Calculated properties

* isolated slab with 4 metal-atom layers built from bulk ferroelectric Pca21 HfO2 in the (101) orientation, bare slab, polar direction along c: r2SCAN+rVV10 (remark: not checked against measurements) mean d(M–O_2c) at the P⁺ surface 1.99 Å, mean QTAIM charge of O with 2 nearest-neighbour cations at the polarisation's positive face -1.26 e, mean d(M–O_3c) at the P⁺ surface 2.13 Å, mean QTAIM charge of O with 3 nearest-neighbour cations at the polarisation's positive face -1.32 e
* isolated slab with 2 metal-atom layers built from bulk ferroelectric Pca21 Hf0.5Zr0.5O2 in the (001) orientation, unpassivated surfaces, lateral cell optimized, polar direction c, Hf and Zr ordered in alternate layers, areas and face polarities refer to the film as cut: r2SCAN+rVV10 (remark: not checked against measurements; the film left that phase as it relaxed, and what it became depends on the search) mean d(M–O_2c) at the P⁺ surface 1.95 Å, mean QTAIM charge of O with 2 nearest-neighbour cations at the polarisation's positive face -1.22 e, mean d(M–O_4c) at the P⁺ surface 2.22 Å, mean QTAIM charge of O with 4 nearest-neighbour cations at the polarisation's positive face -1.38 e